At the r2SCAN+rVV10 level, tetragonal ZrO2 (P42/nmc) (in-plane lattice fixed to the polar phase's (101) plane at -2% biaxial strain, most stable orientation of this phase) shows an average effective coordination number of Zr of 6.7, a mean bond length around Zr of 2.143 angstrom, an average effective coordination number of O of 3.3 and a mean bond length around O of 2.143 angstrom.